Crystal; Space group; Functional; Thermal expansion along a at 300 K by PBEsol [10⁻⁶/K]; Thermal expansion along b at 300 K by PBEsol [10⁻⁶/K]; Thermal expansion along c at 300 K by PBEsol [10⁻⁶/K]
AlTm₂Ge₂; P4/mbm, no. 127; PBEsol, quasi-harmonic to first order; 20.2; 20.2; 3.4